Simulation summary

rock-salt PbSe (Fm-3m, cubic), neutral antisite lead on the selenium sublattice (Pb_Se), in the selenium-rich limit, using a cell of 32 atoms by PBE (remark: doubtful) -> defect formation enthalpy ΔHf 3.75 eV
Ti2CN (R-3m, rhombohedral), neutral titanium vacancy defect (Vac_Ti), relative to the pure elements, supercell of 28 atoms by MACE-MPA-0 (machine-learned potential) -> defect formation enthalpy ΔHf 5.81 eV
Cs4PBr (R-3m, rhombohedral), neutral phosphorus vacancy defect (Vac_P), relative to the pure elements, supercell of 24 atoms by PBE -> defect formation enthalpy ΔHf 1.45 eV
Mg2LaTe3F (P-6m2, hexagonal), neutral magnesium vacancy defect (Vac_Mg), +1.6% biaxial strain in the (0001) plane of the ordered structure, 28-atom supercell, referenced to the pure elements by SevenNet-l3i5 (machine-learned potential) -> defect formation enthalpy ΔHf 2.16 eV
ordered W0.75Mo0.25Si2 (P2/m, monoclinic), neutral tungsten vacancy defect (Vac_W) (site 1 of 2), relative to the pure elements, supercell of 24 atoms by SCAN (remark: doubtful: it includes the strain energy of another functional's geometry) -> defect formation enthalpy ΔHf 3.42 eV
HgZnSSe (R3m, rhombohedral), neutral selenium vacancy defect (Vac_Se), relative to the pure elements, supercell of 28 atoms by PBEsol (remark: doubtful: it includes the strain energy of another functional's geometry) -> defect formation enthalpy ΔHf 2.24 eV
Al2Cu (Cmcm, orthorhombic), neutral aluminum vacancy defect (Vac_Al) (next to 6 Al and 6 Cu), in the aluminum-rich limit, using a cell of 36 atoms by r2SCAN (remark: doubtful) -> defect formation enthalpy ΔHf 0.50 eV
tetragonal BaZn2As2, neutral zinc vacancy defect (Vac_Zn), relative to the pure elements, supercell of 25 atoms by PBEsol -> defect formation enthalpy ΔHf 1.34 eV